Calculated properties

Sr2SeH2 (I4/mmm), +6.75% [110]/[001] shear strain by optB88-vdW → energy relative to the unstrained cell 5.279 meV/atom, shear stress 1.265 GPa
chalcopyrite silver gallium sulfide, +3% biaxial strain parallel to (110), zero out-of-plane strain by DFT-PBEsol → energy relative to the unstrained cell 17.88 meV/atom, mean in-plane stress, positive in tension 4.258 GPa
magnesium zinc telluride Mg5ZnTe6 (P-31m), +2% [0001] uniaxial strain, lateral dimensions fixed by DFT-r2SCAN → energy relative to the unstrained cell 3.200 meV/atom, uniaxial stress, positive in tension 1.948 GPa
platinum digermanide (Pnnm), +2% (001) biaxial strain by HISS (remark: doubtful) → energy relative to the unstrained cell 14.39 meV/atom